First-principles data

Within r2SCAN, Pd7AuTe2 (I4/mmm) is found to have a zz component of the Te electric-field-gradient tensor in its principal axis system of -4.46 ×10²¹ V/m² and an EFG asymmetry (Te) of 0.00.
Mg30SnVO32 (P4/mmm) was studied in r2SCAN+U, where its effective density of states for holes at T = 300 K equals 1.4e+20 per cm³, its energy separation to the next valence band of the same spin equals 0.31 eV and its energy separation between the spin-up and spin-down valence-band maxima equals 0.10 eV.
Within HSE06, MgMnVF$_6$ (P4$_2$nm, #102) is found to have a calculated min. direct gap of 3.55 eV.
Ca$_2$Ni$_3$CuAs$_4$ (P$\bar{4}$m2, #115) was studied in r2SCAN, where its occupation n_3d per Ni atom equals 8.9, its occupied Ni 3d band center relative to the Fermi level equals -2.05 eV, its occupation n_3d per Cu atom equals 9.7, its occupied Cu 3d band center relative to the Fermi level equals -3.29 eV, its occupation n_4s per As atom equals 1.7 and its occupied As 4s band center relative to the Fermi level equals -11.60 eV.
Cu2NiAl (Pmmn) was studied in r2SCAN, where its Ni quadrupolar coupling magnitude equals 7.54 MHz, its maximum nickel nuclear quadrupole resonance (NQR) frequency equals 4.19 MHz, its zz component of the Al electric-field-gradient tensor in its principal axis system equals 0.43 ×10²¹ V/m², its EFG asymmetry (Al) equals 0.27, its Al quadrupolar coupling magnitude equals 1.53 MHz and its maximum aluminum nuclear quadrupole resonance (NQR) frequency equals 0.453 MHz.
Within r2SCAN, LiBiAs$_2$O$_7$ (C2, #5) is found to have a ⟨V$_{Bader}$⟩(Li) of 3.4 Å^3, a ⟨V$_{Bader}$⟩(Bi) of 18.0 Å^3, a ⟨V$_{Bader}$⟩(As) of 7.7 Å^3 and a ⟨V$_{Bader}$⟩(O) of 15.7 Å^3.
Within r2SCAN+rVV10, Rb$_2$KPdO$_2$ (Pnnm, #58) is found to have a Néel temperature T$_N$ of 4.1 K, a mean-field ordering temperature of 9.3 K, a paramagnetic Curie temperature θ$_p$ of -6.3 K, a spin-wave bandwidth of 5.1 meV and a spin-wave velocity v$_{sw}$ (maximum) of 2.7 km s⁻¹.
BaAg2SnTe3Se (P1) was studied in r2SCAN+rVV10, where its shear modulus G equals 12.3 GPa, its Young's modulus of elasticity equals 32.3 GPa, its negative ratio of transverse to axial strain equals 0.32, its theoretical density equals 6.04 g/cm³, its bulk modulus (K) equals 28.9 GPa and its universal anisotropy factor A$_U$ equals 1.1.
SrLaIn6 (Pmm2) was studied in r2SCAN, where its atomic volume equals 28 Å³/atom.
La$_7$Ni$_3$ (P6$_3$mc, #186) was studied in r2SCAN, where its ⟨q$_{Bader}$⟩(La) equals 0.68 e and its ⟨q$_{Bader}$⟩(Ni) equals -1.58 e.
V3W2O12 (Pbcn) was studied in r2SCAN+U, where its N(E$_F$) equals 0.15 per eV per atom.
Within r2SCAN, Y$_2$Cu$_3$Zn$_2$ (C2/m, #12) is found to have a shear modulus G of 27.2 GPa, a Young's modulus of elasticity of 73.6 GPa, a negative ratio of transverse to axial strain of 0.35, a theoretical density of 6.74 g/cm³, a bulk modulus (K) of 82.5 GPa and a universal anisotropy factor A$_U$ of 0.70.